Computed values

compound & space group & system & functional & remark & energy of formation [eV per atom] & experiment \\
\hline
Ti$_2$NbZn & I4/mmm, #139 & - & PET-MAD-S 1.6 (machine-learned potential) & - & -0.06 & - \\
Fe$_7$Co$_5$PdNi & P4mm, #99 & - & DFT (PBEsol) & - & 0.01 & - \\
InAl$_2$Ga$_3$Te$_3$Se$_3$ & Cm, #8 & - & rev-vdW-DF2 & - & -0.47 & - \\
Ti$_2$Rh & I4/mmm, #139 & - & DFT-LDA & doubtful: it includes the strain energy of another functional's geometry & -0.62 & - \\
VTaO$_4$ & P2$_1$/c, #14 & - & OFR2 & doubtful: it includes the strain energy of another functional's geometry & -2.74 & - \\
NbFe$_2$In & Fm$\bar{3}$m, #225 & - & r2SCAN meta-GGA & doubtful: a missing or small moment may come from starting with too little spin, or none & 0.20 & - \\
Ba2HgO2Br2 & C2/m & - & DFT (PBEsol) & - & -2.08 & - \\
Hf2VSnS8 & P2/m & sheet, 1 layer & PET-OMat-S (machine-learned potential) & doubtful: it includes the strain energy of another functional's geometry & -1.04 & - \\
Y$_2$PTe & R$\bar{3}$m, #166 & - & r2SCAN meta-GGA & - & -1.82 & - \\
Au$_7$Ag$_2$In$_2$ & C2/m, #12 & - & r2SCAN+SOC & doubtful: it includes the strain energy of another functional's geometry & -0.10 & - \\
lithium selenate & P4$_1$22, #91 & - & SOGGA & doubtful: it includes the strain energy of another functional's geometry & -1.39 & Li2SeO4 (R-3): formation enthalpy = -1127.7 kJ/mol (single crystal, 298.15 K, solution calorimetry) \\
MgSc$_2$N & P6$_3$/mmc, #194 & - & r2SCAN meta-GGA & - & -1.08 & - \\
Zr$_4$Ag$_3$Pd$_5$Sn$_4$ & P$\bar{4}$3m, #215 & - & DFT (PBEsol) & - & -0.54 & - \\
mercury sulfide & P4$_2$/mnm, #136 & - & r2SCAN+D3(BJ) & - & -0.23 & HgS (P3121): formation enthalpy = -58.2 kJ/mol (298 K, red form) \\
Ga$_5$Al$_7$ & C2/m, #12 & - & OFR2 & doubtful: it includes the strain energy of another functional's geometry & 0.08 & - \\
ordered AtBr$_{2.5}$Cl$_{0.5}$ & Cm, #8 & - & HSE06+D3(BJ) & doubtful: it relaxed to a cell whose proportions differ from the given one's by over 8% & -0.45 & - \\
TiAuCuIn & F$\bar{4}$3m, #216 & - & HSE06 hybrid DFT & doubtful: it includes the strain energy of another functional's geometry & -0.23 & - \\
Cr$_8$C$_7$P & C2, #5 & - & DFT (PBEsol) & - & 0.20 & - \\
Sn$_6$GaBi & P4/mmm, #123 & - & DFT-LDA & doubtful: it includes the strain energy of another functional's geometry & 0.07 & - \\
VMo$_3$ & Immm, #71 & - & N12 & doubtful: it includes the strain energy of another functional's geometry & -0.08 & - \\
ZrRu$_2$Si$_2$ & I4/mmm, #139 & - & r2SCAN meta-GGA & - & -0.84 & - \\
V5Ru2Fe & I4/mmm & - & SevenNet-0 (machine-learned potential) & - & -0.27 & - \\
Co$_3$NiB$_4$ & Cm, #8 & - & r2SCAN meta-GGA & - & -0.28 & - \\
MgTaIrZn & F$\bar{4}$3m, #216 & - & DFT (PBEsol) & - & -0.30 & - \\